formula	system	theory	remark	quadrupole coupling C_Q of ¹⁷O [MHz]
amorphous oxide of In and Ga in the atomic ratio 1:5	O atom (bonded to 3 Ga; 3.51 Å from the defect) at interstitial H (charge +1; as a hydroxyl; nearest metals Ga at 2.4 Å, Ga at 2.5 Å, Ga at 2.7 Å, Ga at 2.7 Å and In at 3.5 Å)	HSE06 on r2SCAN geometries	such values missed their lab check; a learned potential made the glass; includes a lasting rearrangement of the glass	5.25